Relaxed structures from a DFT study of interstitial H near the interface of orthorhombic Hf0.5Zr0.5O2(100) on amorphous SiO2

They can include metastable forms and reference structures, such as a clean host or a free molecule. Learned potentials proposed many of the starting structures, and made any amorphous part.

A periodic cell (HHf50O348Si74Zr50, net moment 1 μB), relaxed in HSE06:
523
Lattice="11.3553 11.343 0 -11.2586 11.343 0 0 0 25.8547" pbc="T T T"
O -1.617 7.981 0.022
O -0.096 10.252 0.046
O -1.564 19.324 0.024
O -0.048 21.589 0.064
O 2.878 6.002 0.161
O -6.342 7.648 0.242
O 4.946 7.656 0.246
O -4.507 12.406 0.174
O 6.796 12.406 0.189
O 2.937 17.348 0.159
O 0.347 6.779 0.325
O -4.033 8.848 0.26
O 7.267 8.849 0.27
O -1.936 13.229 0.285
O 9.364 13.229 0.296
O 0.403 18.126 0.318
O -8.849 10.925 0.393
O 2.456 10.93 0.385
O -6.35 15.484 0.397
O 4.952 15.478 0.417
Zr -2.19 4.122 0.964
Hf 1.096 4.974 0.968
Zr -8.847 13.172 0.967
Zr 2.466 13.175 0.963
Zr -2.137 15.464 0.953
Hf 1.15 16.319 0.96
Hf -7.74 9.301 1.077
Hf 3.557 9.305 1.086
Zr -0.01 8.593 1.202
Zr 0.04 19.929 1.216
Zr 4.646 5.84 1.3
Zr -4.468 10.691 1.286
Zr 6.838 10.69 1.298
Zr 4.699 17.186 1.306
Hf -3.079 7.396 1.409
Hf -0.79 11.942 1.437
Hf 10.512 11.941 1.448
Hf -5.344 14.128 1.355
Hf 5.963 14.125 1.375
Hf -3.029 18.738 1.407
O -2.51 10.746 1.749
O 8.794 10.747 1.761
O -7.015 12.963 1.787
O 4.293 12.957 1.794
O -0.341 15.056 1.844
O -0.396 3.709 1.853
O -4.715 6.204 1.881
O 1.856 8.458 1.902
O -4.669 17.552 1.868
O 1.913 19.804 1.896
O 2.014 3.402 2.448
O -5.985 10.089 2.41
O 5.323 10.088 2.42
O -3.571 14.669 2.419
O 2.068 14.747 2.448
O 7.738 14.668 2.442
O 0.931 1.088 2.467
O 0.984 12.432 2.459
O -2.419 5.611 2.594
O -1.398 7.929 2.564
O -2.372 16.954 2.589
O -1.353 19.271 2.57
O 3.197 5.585 2.651
O -7.15 7.916 2.668
O 4.152 7.919 2.673
O -0.274 10.229 2.689
O -4.781 12.366 2.739
O 3.249 16.928 2.658
O -0.229 21.571 2.703
O 6.524 12.365 2.76
O 0.705 6.146 2.938
O 0.755 17.501 2.934
O -3.817 8.694 2.961
O 7.491 8.694 2.965
O -8.288 10.746 3.036
O 3.019 10.739 3.026
O -5.968 15.397 2.989
O 5.343 15.391 3.009
O -1.513 1.629 3.112
O -1.46 12.975 3.096
Zr 0.255 2.847 3.626
Zr 2.421 7.325 3.623
Zr -6.66 11.856 3.619
Zr 4.644 11.85 3.626
Zr 0.308 14.191 3.617
Zr -4.202 16.462 3.648
Zr 2.471 18.671 3.624
Zr -4.247 5.117 3.661
Zr -2.036 9.693 3.724
Zr 9.269 9.693 3.735
Hf 3.427 4.079 4.014
Hf -1.001 6.299 4.022
Hf -5.654 8.592 3.968
Hf 5.655 8.591 3.97
Hf -10.046 10.88 3.992
Hf 1.261 10.879 3.984
Hf -3.304 13.155 4.009
Hf 8.002 13.156 4.033
Hf 3.48 15.423 4.022
Hf -0.952 17.643 4.021
O -0.958 4.245 4.529
O -5.468 6.538 4.481
O 5.841 6.539 4.471
O 1.265 8.798 4.51
O -3.197 11.105 4.523
O 8.115 11.107 4.54
O -7.743 13.337 4.465
O 3.568 13.337 4.469
O -0.906 15.591 4.512
O 1.312 20.14 4.513
O 0.516 1.282 5.034
O -6.236 10.345 5.027
O 5.074 10.345 5.034
O 0.57 12.625 5.024
O -3.954 14.9 5.035
O 2.758 5.815 5.116
O -1.729 8.095 5.055
O 7.353 14.904 5.066
O 2.811 17.161 5.121
O -1.679 19.437 5.062
O 1.686 3.55 5.232
O -2.827 5.825 5.225
O 1.738 14.894 5.23
O -2.778 17.167 5.224
O -7.35 8.08 5.27
O 3.958 8.079 5.272
O -0.58 10.375 5.266
O -5.061 12.635 5.324
O -0.534 21.718 5.284
O 6.255 12.636 5.353
O 0.197 6.538 5.713
O -4.33 8.827 5.663
O 6.982 8.829 5.666
O -8.823 11.095 5.717
O 2.492 11.096 5.707
O -2.072 13.371 5.734
O -6.561 15.616 5.693
O 4.743 15.61 5.715
O 0.245 17.88 5.712
O 9.231 13.372 5.76
Zr -2.194 4.082 6.306
Zr 4.576 6.344 6.281
Zr 0.082 8.63 6.27
Zr -4.449 10.891 6.28
Zr 6.865 10.887 6.296
Zr -8.95 13.144 6.287
Zr 2.365 13.145 6.284
Zr -2.145 15.421 6.288
Zr 4.626 17.688 6.288
Zr 0.128 19.973 6.279
Hf -3.183 7.429 6.59
Hf -7.654 9.682 6.615
Hf 3.656 9.683 6.615
Hf -0.886 11.977 6.601
Hf 10.418 11.975 6.622
Hf -5.402 14.225 6.641
Hf -3.132 18.773 6.594
Hf 1.366 5.137 6.658
Hf 5.91 14.225 6.67
Hf 1.415 16.482 6.656
O -4.878 6.248 7.114
O 1.927 8.578 7.135
O -4.836 17.604 7.105
O 1.972 19.918 7.142
O -0.359 3.993 7.176
O -2.626 10.848 7.167
O 8.682 10.849 7.194
O -7.124 13.099 7.183
O 4.187 13.099 7.194
O -0.307 15.334 7.151
O 0.83 1.14 7.599
O -1.412 7.961 7.635
O -5.899 10.243 7.645
O 0.884 12.477 7.586
O -1.361 19.302 7.65
O 3.144 5.674 7.685
O 5.409 10.244 7.652
O -3.635 14.781 7.667
O 7.678 14.784 7.723
O 3.194 17.014 7.693
O -2.533 5.697 7.841
O -0.27 10.223 7.819
O -2.494 17.043 7.85
O -0.221 21.566 7.838
O 1.99 3.405 7.937
O -7.037 7.99 7.871
O 4.277 7.988 7.873
O 2.04 14.747 7.933
O -4.739 12.509 7.958
O 6.573 12.511 7.993
O 0.76 6.286 8.335
O -3.784 8.582 8.314
O 7.526 8.589 8.316
O 0.805 17.624 8.338
O -1.528 1.77 8.424
O -8.235 10.831 8.371
O 3.076 10.833 8.37
O -1.476 13.108 8.389
O -6.019 15.331 8.382
O 5.297 15.319 8.418
Zr -4.363 5.228 8.912
Zr 2.504 7.444 8.879
Zr -2.082 9.744 8.874
Zr 9.23 9.735 8.895
Zr 0.227 14.236 8.936
Zr -4.322 16.567 8.895
Zr 2.549 18.786 8.883
Zr 0.186 2.888 8.953
Zr -6.512 11.993 8.953
Zr 4.797 11.987 8.965
Hf 1.224 10.833 9.14
Hf -1.093 6.427 9.175
Hf -10.08 10.828 9.16
Hf -1.049 17.752 9.188
Hf 3.436 4.049 9.345
Hf -5.599 8.718 9.283
Hf 5.712 8.714 9.285
Hf -3.317 13.269 9.306
Hf 3.476 15.392 9.347
Hf 7.989 13.274 9.359
O -5.596 6.625 9.684
O 5.741 6.636 9.712
O 1.219 8.782 9.653
O 1.264 20.118 9.67
O -0.981 4.367 9.825
O -0.951 15.691 9.776
O -3.006 11.279 9.95
O 8.322 11.285 9.992
O -7.714 13.327 9.983
O 3.596 13.324 9.993
O 0.65 1.226 10.11
O 0.684 12.57 10.098
O 2.738 5.838 10.25
O -1.7 8.166 10.223
O -6.125 10.484 10.231
O 5.192 10.475 10.243
O -1.667 19.494 10.248
O -3.949 15.04 10.29
O 2.787 17.183 10.255
O -2.887 5.982 10.397
O -0.586 10.386 10.353
O 7.361 15.058 10.411
O -2.846 17.307 10.443
O -0.532 21.721 10.375
O -7.409 8.218 10.547
O 3.893 8.216 10.539
O 1.621 3.554 10.627
O -5.049 12.814 10.604
O 6.256 12.805 10.641
O 1.663 14.897 10.619
O -4.279 8.975 10.934
O 7.048 8.957 10.935
O 0.015 6.569 11.005
O -6.553 15.689 11.015
O 4.719 15.668 11.043
O 0.062 17.892 11.007
O -2.132 2.223 11.142
O -9.013 10.869 11.12
O 2.276 10.869 11.109
O -2.086 13.549 11.11
Zr 4.454 6.43 11.445
Zr 0.125 8.678 11.438
Zr 4.512 17.769 11.441
Zr -2.257 4.291 11.49
Zr -9.061 12.912 11.514
Zr 2.227 12.908 11.503
Zr -2.23 15.59 11.489
Zr 0.16 19.995 11.452
Zr -4.554 10.992 11.659
Zr 6.741 10.976 11.697
Hf -1.257 11.766 11.655
Hf 10.026 11.758 11.674
Hf 1.233 5.278 11.844
Hf -3.072 7.577 11.825
Hf 1.293 16.615 11.849
Hf -3.061 18.881 11.841
Hf -5.266 14.445 12.047
Hf 5.961 14.41 12.106
O -4.919 6.405 12.151
O 6.338 6.393 12.247
O 1.81 8.267 12.291
Hf -7.952 9.523 12.325
Hf 3.339 9.526 12.329
O 1.861 19.611 12.288
O -0.434 3.995 12.5
O -0.392 15.352 12.504
O 0.272 1.473 12.618
O -2.84 11.143 12.575
O 8.442 11.174 12.615
O 0.323 12.848 12.602
O 3.001 5.852 12.823
O 3.06 17.188 12.829
O -1.419 8.209 12.875
O -0.337 10.347 12.937
O -1.384 19.421 12.919
O -0.364 21.611 12.938
O -2.521 5.825 12.981
O -7.796 12.359 12.984
O 3.503 12.362 12.971
O -6.129 10.447 13.067
O 5.155 10.43 13.085
O 6.122 12.64 13.14
O -5.145 12.668 13.102
O -2.697 16.935 13.088
O -6.681 7.777 13.174
O 4.585 7.83 13.167
O 7.505 15.18 13.225
O 1.891 3.283 13.271
O 1.945 14.647 13.262
Si 0.281 2.873 13.402
Si 0.334 14.237 13.402
O -4.009 8.312 13.52
O 7.273 8.376 13.481
O -6.726 14.792 13.541
Si -5.193 7.27 13.563
Si 6.069 7.357 13.598
O 4.582 14.786 13.567
O 0.796 5.865 13.762
Si -6.44 11.913 13.753
Si 4.828 11.885 13.783
O 0.855 17.21 13.768
Si -0.981 9.305 14.013
Si -0.952 20.553 14.034
Si -3.49 5.184 14.137
O -4.195 15.137 14.116
O -8.608 9.875 14.18
O 2.689 9.889 14.189
Si 2.267 6.151 14.313
Si 2.328 17.489 14.318
Si 3.179 3.54 14.356
Si 3.216 14.876 14.376
Si -3.55 16.636 14.439
O -4.814 6.053 14.606
O 0.289 8.75 14.825
H -4.814 14.804 14.786
O -4.817 17.632 14.783
O 0.35 20.06 14.831
O -0.277 2.715 14.859
O -0.207 14.049 14.863
O -2.115 9.628 15.122
O 2.9 4.918 15.151
O 2.513 7.466 15.193
Si 1.856 8.954 15.189
O 9.189 9.527 15.158
O 2.947 16.253 15.166
O 2.581 18.802 15.199
Si 1.917 20.286 15.184
O 4.798 12.035 15.41
O -6.436 12.079 15.385
O -2.614 5.016 15.481
O 2.911 13.722 15.472
O -8.334 13.758 15.498
O -2.587 16.591 15.711
O -10.833 11.708 15.985
O 0.42 11.653 15.979
Si -0.231 1.814 16.195
Si -0.164 13.135 16.191
Si -7.085 13.224 16.359
Si 4.143 13.193 16.369
O -1.812 7.385 16.45
O -6.072 14.518 16.531
O 5.105 14.504 16.54
Si -2.111 8.973 16.619
O 9.578 12.936 16.604
O -1.714 12.955 16.603
Si -1.912 5.8 16.724
O 1.764 9.563 16.71
O -1.593 18.799 16.724
Si -2.008 20.363 16.709
O 1.832 20.919 16.694
Si -1.758 17.22 16.945
O -0.511 5.058 17.061
O -0.392 16.382 17.143
Si 0.531 10.514 17.152
Si 0.645 21.914 17.153
O 0.547 2.69 17.304
O 0.639 13.996 17.297
O 7.543 14.416 17.318
O -3.531 9.175 17.426
O -0.876 9.712 17.385
O -3.686 14.44 17.393
O -0.8 21.196 17.401
O 7.811 9.208 17.48
Si 6.085 14.923 17.754
Si -5.146 14.952 17.801
O -7.513 12.79 17.864
O 3.71 12.762 17.876
Si -2.49 13.507 17.897
Si 8.755 13.525 17.858
Si -0.231 3.852 18.118
O -2.694 5.588 18.104
Si -0.106 15.141 18.16
O -5.059 16.527 18.185
O 6.135 16.496 18.16
O -2.495 16.946 18.339
O -10.373 11.372 18.523
O 0.805 11.361 18.509
O -1.574 3.124 18.693
O -3.1 12.26 18.697
O 8.149 12.3 18.699
O -1.441 14.406 18.748
Si -4.239 8.928 18.893
Si 7.093 8.954 18.94
Si -3.983 5.819 19.008
O 5.609 14.084 19.047
O -5.673 14.132 19.078
Si -3.869 17.188 19.111
O -5.851 9.071 19.186
O 5.478 9.076 19.214
O 0.651 4.349 19.346
O -4.011 7.391 19.285
O 7.336 7.423 19.341
Si 4.293 13.2 19.344
Si -6.979 13.22 19.351
O 0.79 15.622 19.385
O 1.294 6.9 19.699
O 1.331 18.217 19.691
O -3.523 9.958 19.914
O 0.607 9.375 20.038
O 7.793 9.999 19.954
Si 0.324 10.944 19.995
Si -2.793 11.389 20.017
Si 8.529 11.431 20
O 0.624 20.705 20.014
Si 0.395 22.287 19.969
O 10.1 11.242 20.074
O -6.531 11.907 20.148
O 4.731 11.877 20.132
O -1.231 11.19 20.201
O -3.838 5.08 20.429
Si 1.158 5.441 20.385
O -8.224 8.699 20.413
O 3.108 8.702 20.449
O -7.955 14.021 20.381
O 3.352 14.021 20.394
Si 1.247 16.763 20.399
O -3.804 16.447 20.529
Si 1.566 8.231 20.581
Si -6.622 8.791 20.609
Si 4.71 8.798 20.638
Si 1.592 19.564 20.555
O 2.621 5.093 20.933
O 2.72 16.461 20.952
O 1.075 11.766 21.146
O -10.263 11.736 21.169
O 5.154 15.68 21.246
O -3.29 12.243 21.267
O 8.106 12.268 21.289
O -6.191 15.708 21.261
Si 3.554 3.904 21.447
O -6.099 7.455 21.361
O 5.232 7.457 21.383
Si 3.635 15.248 21.449
O 0.18 5.535 21.674
O -6.266 9.943 21.693
O 5.07 9.954 21.716
Si -6.572 11.514 21.724
Si 4.746 11.523 21.715
Si 6.655 15.97 21.714
O 0.261 16.854 21.683
Si -4.698 15.961 21.775
O 1.043 7.958 22.094
O 1.081 19.298 22.073
O -4.059 14.592 22.314
O 7.315 14.622 22.285
O -7.994 11.786 22.376
O 3.334 11.79 22.395
Si 7.32 13.025 22.439
O 5.827 12.422 22.508
Si -4.022 12.995 22.456
Si -9.567 11.976 22.588
Si 1.758 11.992 22.577
O -5.506 12.377 22.573
O -4.786 5.788 22.841
Si 0.444 6.638 22.839
Si 0.506 17.977 22.834
Si -5.825 7.033 22.903
Si 5.466 7.035 22.931
O -4.787 17.105 22.917
O 3.331 3.655 23.035
O 3.413 15.003 23.039
O 1.369 2.106 23.176
O 1.44 13.465 23.168
O 4.077 6.715 23.665
O -0.911 6.769 23.699
O -10.054 10.897 23.701
O 1.252 10.913 23.685
O 4.161 18.027 23.666
O -0.85 18.11 23.694
O -5.126 8.233 23.758
O 6.177 8.232 23.776
O -3.158 12.724 23.8
O 8.135 12.742 23.81
O 1.612 6.242 23.863
O 1.682 17.597 23.854
Si 2.479 2.835 24.149
Si 2.55 14.187 24.146
Si 2.82 6.96 24.685
Si 2.898 18.298 24.676
O -7.968 13.073 24.981
O 3.353 13.078 24.982
O 2.657 8.482 25.194
O 2.742 19.822 25.179
Si -1.112 6.44 25.289
Si -5.416 8.68 25.266
Si 5.883 8.685 25.28
Si -10.156 11.085 25.285
Si 1.153 11.092 25.271
Si -3.316 13.242 25.296
Si 7.983 13.246 25.309
Si -1.056 17.786 25.285
O 1.856 3.571 25.507
O -0.622 4.798 25.547
O 1.917 14.921 25.502
O -0.565 16.145 25.54
O -3.803 14.743 25.645
O -6.085 10.103 25.654
O 5.216 10.108 25.665
O 7.495 14.746 25.667
O 0.59 1.206 25.799
O -2.659 5.894 25.839
O 0.645 12.556 25.791
O -2.604 17.238 25.833
